First-principles data

r²SCAN+rVV10 run on short-circuited Au(001)/PbTiO3(001)/Au(001) capacitor with a tetragonal P4mm film, 16 cation layers, TiO2 at the bottom and PbO at the top, fcc Au coherently strained to the film, ideal abrupt interfaces, single-domain, P ↑ spontaneously reversed from P ↓, layers numbered upward from the bottom (remark: not checked against measurements; the electrode is strained by up to 5.7%) finished: density of states at the Fermi level in cation plane 13 = 0.0011 per eV per cation, density of states at the Fermi level in cation plane 14 = 0.0055 per eV per cation, density of states at the Fermi level in cation plane 15 = 0.020 per eV per cation, density of states at the Fermi level in cation plane 16 = 0.14 per eV per cation